Task: estimate the OFR2 result for Zr₇TiN₈ (zirconium titanium nitride) (space group P4/mmm, #123).
Answer: density of states within about 0.4 eV of the Fermi level 0.349 states/eV per atom

As measured, Fe (γ (fcc)) has an ordered moment of 0.7 μB (for Fe, precipitates in fcc copper, 1.5-4.6 K, neutron diffraction).
Task: estimate the r2SCAN result for Fe (space group Fm3̄m, #225) (remark: doubtful).
Answer: largest spin moment on one atom 2.613 μB

Task: estimate the PBEsol result for CuNiAl₃ intermetallic (space group Cmcm, #63).
Answer: density of states within about 0.4 eV of the Fermi level 0.398 states/eV per atom and highest zone-centre vibration of the computed cell 356.2 cm⁻¹

Q: What does PBEsol give for the neutral Naᵢ defect in glaserite-type Rb₃NaRu₂O₈ (relative to the pure elements, supercell of 28 atoms)?
A: The defect formation energy is -1.1 eV.

Task: estimate the B1WC result for Al4Se3STe2 (space group Cm).
Answer: calculated band gap 3.4 eV

Task: estimate the r2SCAN result for the neutral Bi_Ag defect in PtAgBi₆ intermetallic (space group R3̄, #148) (32-atom supercell).
Answer: density of states within about 0.4 eV of the Fermi level 0.499 states/eV per atom

Q: What does MS0 give for a sheet of Ge2Te3 (space group P-31m) (4 layers)?
A: The work function is 5.1 eV.

Task: estimate the rVV10 result for a (111)-oriented surface of ScRh₃ intermetallic (space group Pm3̄m, #221) (6.7 Å thick layer).
Answer: work function 4.7 eV

Q: What does r2SCAN give for the (110) surface of YbPdBi (space group F-43m) (9.4 Å film)?
A: The calculated band gap is 0.0 eV.

Task: estimate the HSE06 result for the (100) surface of TaW3Mo4 (space group Immm) (7.9 Å film).
Answer: density of states within about 0.2 eV of the Fermi level 0.663 states/eV per atom

Task: estimate the PBEsol result for the neutral C_Ni defect in Ca₂NiAgC (calcium nickel silver carbide) (space group P4/mmm, #123) (relative to the pure elements, supercell of 30 atoms).
Answer: defect formation energy 0.8 eV

Q: What does r2SCAN give for the Cl_B defect in NiB (nickel boride) (space group C2/c, #15) (1/16 substitution)?
A: The substitution energy is 4.8 eV.